Simulation summary

Formula & Space group & Case & Theory & Remark & Result \\
\hline
La3SnO6 & R-3, No. 148 & - & r2SCAN & - & theoretical bandgap 2.57 eV \\
Ni3Al2Ge & P4/mmm & - & r2SCAN & - & ρ 7.01 g/cc; energy above the convex hull of competing phases 92 meV/atom; atomization energy per atom 4.62 eV atom⁻¹; electronic density of states at the Fermi level N(EF) 0.36 per eV per atom \\
MgZn2N2 & P-3m1, No. 164 & - & HSE06 & - & theoretical bandgap 1.46 eV \\
Ga(NH2)F2 & Pnma, No. 62 & - & HSE06 & - & theoretical direct gap Eg^dir 6.59 eV \\
NaCuHfSe3 & Pnma & (100) surface & r2SCAN & - & E_surf 0.26 J/m² \\
ZnAl2SiAs4 & Pmn2_1, No. 31 & - & HSE06 & - & magnetization M 0.00 μ_B/atom \\
PtGa3Te & R-3m, No. 166 & - & r2SCAN+D4 & - & shear modulus μ 23 GPa; elastic modulus 59 GPa \\
rhombohedral InSe & - & - & G0W0@r2SCAN (with r2SCAN's spin-orbit coupling added) & - & theoretical G0W0+SOC direct band gap 1.41 eV; theoretical difference between the direct and fundamental band gaps (G0W0+SOC) 0.00 eV \\
LaNi2Ir3 & P6/mmm, No. 191 & - & PBEsol & - & shear modulus μ 95 GPa; elastic modulus 250 GPa \\
La3O3(O2)2 & C2/m, No. 12 & - & r2SCAN & - & ρ 5.36 g/cc; energy above the convex hull of competing phases 64 meV/atom; atomization energy per atom 5.93 eV atom⁻¹ \\
AgHgVO4 & Fdd2, No. 43 & - & HSE06 & - & theoretical bandgap 2.87 eV \\
PtCuBe2 (110) surface & P4/mmm, No. 123 & - & r2SCAN & - & E_surf 1.89 J/m² \\
Y2Au (210) surface & Pnma, No. 62 & - & r2SCAN & - & workfunction 3.43 eV \\
PaCoSn (100) surface & F-43m, No. 216 & spin polarization neglected & r2SCAN & may be polar & E_surf 1.53 J/m² \\
TiRuO4 & Cmmm, No. 65 & - & r2SCAN & - & ρ 5.59 g/cc; energy above the convex hull of competing phases 62 meV/atom; atomization energy per atom 5.92 eV atom⁻¹; electronic density of states at the Fermi level N(EF) 0.10 per eV per atom \\
Ni9CdInSnN3 & Amm2, No. 38 & - & r2SCAN & - & mean atomic volume 11.3 Å³ per atom \\
CaAl2SiO6 & C2 & - & an estimate of Ce³⁺'s light (r2SCAN+U ΔSCF and a learned potential's force constants) & - & Ce(III) luminescence Stokes shift (est.) 0.33 eV; estimated bandwidth of each component of the Ce³⁺ emission doublet at room temperature 242 meV \\
La3Ga2Se7 & P2_1, No. 4 & - & r2SCAN+rVV10 & - & magnetization M 0.00 μ_B/atom \\
Li3Cu(C5H4O3N2)(C6H4O3N)2(C7H4O3)·4H2O & P1, No. 1 & - & r2SCAN+D4 & - & theoretical direct gap Eg^dir 0.05 eV \\
RaAg2GeS4 & Ama2 & (100) surface & r2SCAN+rVV10 & - & E_surf 0.62 J/m² \\
CsTaO3 & P4mm, No. 99 & - & r2SCAN+rVV10 & - & theoretical direct gap Eg^dir 3.16 eV \\
Nb5O4 & I4/m & (110) surface & PBEsol & - & E_surf 0.88 J/m² \\
RbBeP & P4/nmm, No. 129 & - & HSE06 & - & theoretical bandgap 1.81 eV \\
CsTa4Te8 & P-6m2 & - & r2SCAN+rVV10 & - & E_f -0.52 eV atom⁻¹ \\
HfCu3 & P6_3/mmc, No. 194 & - & r2SCAN & - & mean atomic volume 14.1 Å³ per atom \\
Ag2PbMgS4 & I-4 & - & r2SCAN+rVV10 & - & mean atomic volume 24.3 Å³ per atom \\
Tm2Ni3Si5 & Ibam, No. 72 & - & r2SCAN & - & ρ 7.49 g/cc; energy above the convex hull of competing phases -12 meV/atom; electronic density of states at the Fermi level N(EF) 0.25 per eV per atom \\
MnPt4 (001) surface & C2/m, No. 12 & - & r2SCAN & on (001), next to Pt & r2SCAN E_act for H2_ads dissociation 0.00 eV; transition-state (TS) energy for H2 splitting at the r2SCAN level -0.11 eV; EFS(H2 dissociation, adjacent fragments, r²SCAN) -0.75 eV \\
Sc3O4F & Pnma & interstitial H & the study of a defect (r2SCAN, against HSE06's band edges) & - & mid-gap defect formation energy in the most favourable chemical-potential limit 0.69 eV \\
Ga5O7 & Pc, No. 7 & neutral missing gallium atom & r2SCAN & - & change in total cell magnetization due to one vacancy 1 μB \\
GdIn31O48 & R-3, No. 148 & - & HSE06 & - & theoretical bandgap 2.64 eV \\
CsAuSn15Te15 & P1, No. 1 & - & r2SCAN & - & E_f -0.27 eV atom⁻¹ \\